Ag1 N2 Na1 O6 [R-3] | PBEsol+D3(BJ) | ΔHf: -0.8 eV atom⁻¹
ordered Si0.5Ge0.125Sn0.375 [Pmm2], at 0.5 gigapascals | DFT-r2SCAN | a: 4.160 Å | lattice constant b: 8.230 Å | unit cell dimension c: 5.915 Å | density: 4.437 g/cc | average nearest-neighbor distance: 2.483 Å | minimum first-shell distance around Ge: 2.461 Å